Computed values

rhombohedral NaY3Se4 (R-3m)
functional: r2SCAN
cell volume per atom: 24.7 Å³ per atom

monoclinic Ta3SeS8 (100) surface (P2_1/m)
functional: r2SCAN+rVV10
surface energy γ: 0.29 J m-2

monoclinic La4TiV4O15 (10-1) surface (C2/c)
functional: r2SCAN
work function: 3.14 eV

tetragonal Y5Ir2Bi (I4/mcm)
functional: r2SCAN
magnetization M: 0.00 μB per atom

rhombohedral molybdenum diboride
functional: r2SCAN, from the optical spectrum
ħω_p (Drude): 6.28 eV

rhombohedral ThVN3 (R3c)
functional: r2SCAN
E_f: -1.49 eV/atom

Y7ScO12 (R-3), (21-34) surface
functional: r2SCAN
surface energy γ: 1.35 J m-2

Ti2NbHgB4 (P-6m2)
functional: r2SCAN
magnetization M: 0.00 μB per atom